DFT results

compound, space group, system, theory, remark, result
HfZrO₄, No. 7, "scandium replacing hafnium (Sc(Hf)), N↑ − N↓ equivalent to 2 μB at q = +1 and 1 μB at q = 0", DD-r²SCAN, the same atoms are lower as another defect; such values missed their lab check, "ħΩ (charge +1, +1/0 configuration coordinate) 34 meV; relaxation energy in charge state 0, from the equilibrium geometry of charge state +1 1.33 eV; HR factor, q = 0, starting at the q = +1 geometry 31; ħΩ (charge 0, +1/0 configuration coordinate) 37 meV; emission FWHM at 0 K for electron capture in charge state +1 0.57 eV"
monoclinic InGaZnO₄, No. 10, "defect pair of tungsten replacing indium and an oxygen interstitial (W(In)–Oᵢ), cations ordered, In site, first shell of 6 O with mean distance 2.19 Å, m_tot = 1 μB at q = +2 and 0 μB at q = +1, metastable (not lowest-energy) state at q = +2", r2SCAN, one charge is never the lowest (negative U); one charge would lose its carrier to a band; such values missed their lab check, "ħΩ (charge +2, +2/+1 configuration coordinate) 15 meV; relaxation energy in charge state +1, from the equilibrium geometry of charge state +2 1.47 eV; HR factor, q = +1, starting at the q = +2 geometry 57; ħΩ (charge +1, +2/+1 configuration coordinate) 23 meV; emission FWHM at 0 K for electron capture in charge state +2 0.48 eV"
tetragonal HfSiO₄, No. 141, "manganese replacing hafnium (Mn(Hf)), N↑ − N↓ equivalent to 3 μB at q = 0 and 4 μB at q = -1", r2SCAN, such values missed their lab check, "ħΩ (charge 0, 0/-1 configuration coordinate) 41 meV; relaxation energy in charge state -1, from the equilibrium geometry of charge state 0 1.27 eV; HR factor, q = -1, starting at the q = 0 geometry 35; ħΩ (charge -1, 0/-1 configuration coordinate) 30 meV; emission FWHM at 0 K for electron capture in charge state 0 0.62 eV"
wurtzite AlN, No. 186, "carbon replacing aluminum (C(Al)), N↑ − N↓ equivalent to 1 μB at q = +2 and 0 μB at q = +1", HSE06, one vibration describes it poorly; such values missed their lab check, "ħΩ (charge +2, +2/+1 configuration coordinate) 51 meV; HR factor, q = +1, starting at the q = +2 geometry 17; ħΩ (charge +1, +2/+1 configuration coordinate) 78 meV; emission FWHM at 0 K for electron capture in charge state +2 0.41 eV"
rutile TiO2, P42/mnm, "Hg on Ti's site, net spin 1 μB at charge +1 and 0 μB at charge 0", r2SCAN, one charge is never the lowest (negative U); depends on the cell's size; such values missed their lab check, "ħΩ (charge +1, +1/0 configuration coordinate) 33 meV; relaxation energy in charge state 0, from the equilibrium geometry of charge state +1 0.78 eV; HR factor, q = 0, starting at the q = +1 geometry 18; ħΩ (charge 0, +1/0 configuration coordinate) 34 meV; emission FWHM at 0 K for electron capture in charge state +1 0.48 eV"
wurtzite GaN, No. 186, "defect pair of cadmium replacing gallium and cadmium replacing gallium (Cd(Ga)–Cd(Ga)), N↑ − N↓ equivalent to 2 μB at q = 0 and 1 μB at q = -1", HSE06, such values missed their lab check, "ħΩ (charge 0, 0/-1 configuration coordinate) 28 meV; relaxation energy in charge state -1, from the equilibrium geometry of charge state 0 0.33 eV; HR factor, q = -1, starting at the q = 0 geometry 6.7; ħΩ (charge -1, 0/-1 configuration coordinate) 36 meV; emission FWHM at 0 K for electron capture in charge state 0 0.34 eV"
zinc-blende GaAs, F-43m, "C on As's site next to a vacancy of As, net spin 1 μB at charge +1 and 0 μB at charge 0", HSE06, one charge is never the lowest (negative U); one vibration describes it poorly; such values missed their lab check, "ħΩ (charge +1, +1/0 configuration coordinate) 9 meV; HR factor, q = 0, starting at the q = +1 geometry 55; ħΩ (charge 0, +1/0 configuration coordinate) 13 meV; emission FWHM at 0 K for electron capture in charge state +1 0.13 eV"
m-ZrO₂, -, "cadmium replacing zirconium (Cd(Zr)), N↑ − N↓ equivalent to 1 μB at q = +1 and 0 μB at q = 0", HSE06, the same atoms are lower as another defect; such values missed their lab check, "ħΩ (charge +1, +1/0 configuration coordinate) 33 meV; relaxation energy in charge state 0, from the equilibrium geometry of charge state +1 1.31 eV; HR factor, q = 0, starting at the q = +1 geometry 31; ħΩ (charge 0, +1/0 configuration coordinate) 38 meV; emission FWHM at 0 K for electron capture in charge state +1 0.57 eV"
rhombohedral perovskite LaAlO₃, -, "lanthanum monovacancy (V(La)), N↑ − N↓ equivalent to 3 μB at q = 0 and 2 μB at q = -1", HSE06, the spin is unsure; such values missed their lab check, "ħΩ (charge 0, 0/-1 configuration coordinate) 26 meV; relaxation energy in charge state -1, from the equilibrium geometry of charge state 0 1.17 eV; HR factor, q = -1, starting at the q = 0 geometry 32; ħΩ (charge -1, 0/-1 configuration coordinate) 30 meV"
cubic Y₂O₃, No. 206, "yttrium monovacancy (V(Y)), 6-fold O-coordinated Y site, mean distance 2.28 Å, total magnetic moment 2 μB for q = +1 and 1 μB for q = 0", r2SCAN, such values missed their lab check, "ħΩ (charge +1, +1/0 configuration coordinate) 38 meV; relaxation energy in charge state 0, from the equilibrium geometry of charge state +1 0.58 eV; HR factor, q = 0, starting at the q = +1 geometry 11; ħΩ (charge 0, +1/0 configuration coordinate) 42 meV; emission FWHM at 0 K for electron capture in charge state +1 0.44 eV"
3C-SiC, F-43m, "Ga on Si's site, net spin 1 μB at charge 0 and 0 μB at charge -1", HISS, such values missed their lab check, "ħΩ (charge 0, 0/-1 configuration coordinate) 42 meV; relaxation energy in charge state -1, from the equilibrium geometry of charge state 0 0.56 eV; HR factor, q = -1, starting at the q = 0 geometry 9.4; ħΩ (charge -1, 0/-1 configuration coordinate) 55 meV; emission FWHM at 0 K for electron capture in charge state 0 0.46 eV"
m-HfO₂, -, "defect pair of tungsten replacing hafnium and a hafnium monovacancy (W(Hf)–V(Hf)), N↑ − N↓ equivalent to 0 μB at q = 0 and 1 μB at q = -1", r2SCAN, one charge is never the lowest (negative U); one vibration describes it poorly; such values missed their lab check, "ħΩ (charge 0, 0/-1 configuration coordinate) 54 meV; HR factor, q = -1, starting at the q = 0 geometry 99; ħΩ (charge -1, 0/-1 configuration coordinate) 31 meV"
diamond cubic Si, -, "defect pair of substitutional aluminum and an oxygen interstitial defect (Al(Si)–Oᵢ), N↑ − N↓ equivalent to 0 μB at q = +1 and 1 μB at q = 0", DD-r²SCAN, one charge is never the lowest (negative U); one vibration describes it poorly; such values missed their lab check, "ħΩ (charge +1, +1/0 configuration coordinate) 37 meV; ħΩ (charge 0, +1/0 configuration coordinate) 23 meV"
alpha-quartz SiO₂, No. 154, "defect pair of aluminum replacing silicon and zirconium replacing silicon (Al(Si)–Zr(Si)), total spin moment of 2 μB in the +1 charge state and 1 μB in the 0 charge state, with a metastable structure in the 0 charge state", r2SCAN, it has rearranged away from the named sites; the same atoms are lower as another defect; one vibration describes it poorly; one charge would lose its carrier to a band; such values missed their lab check, "ħΩ (charge +1, +1/0 configuration coordinate) 30 meV; HR factor, q = 0, starting at the q = +1 geometry 78; ħΩ (charge 0, +1/0 configuration coordinate) 32 meV; emission FWHM at 0 K for electron capture in charge state +1 0.50 eV"